{"formula": "monoclinic Ga₂Ru₈Ta₅Zr", "sg": "P2/m, monoclinic", "xc": "HSE06 hybrid DFT", "theoretical band gap [eV]": 0.00}